Computed values

With PW6B95-D3(BJ)//ωB97X-D3(BJ), we obtain for gaseous Rh(NH2)2Cl an E(triplet) − E(singlet) of 39.9 kJ/mol.
Calculations on gaseous Ni(SiCl3)Cl with r2SCAN-D4//ωB97X-D3(BJ) yield an E(triplet) − E(singlet) of 41.4 kJ/mol.